Computed values

a-InGaZnO4, Zn atom (bonded to 4 O; 2.95 Å from the defect) at interstitial H (charge -1; as a hydroxyl; nearest metals Ga at 2.5 Å, In at 2.7 Å, In at 2.9 Å, In at 2.9 Å and Zn at 3.0 Å) by DFT-r2SCAN (remark: such values missed their lab check; a learned potential made the glass; it may ionize in a larger cell; metals trap two of the electrons, and in HSE06 such forms are almost never as stable as charge +1; includes a lasting rearrangement of the glass; the sign means little, as η is near 1) => ⁶⁷Zn NQCC (C_Q) -22.7 MHz, asymmetry parameter η of the electric field gradient tensor 0.93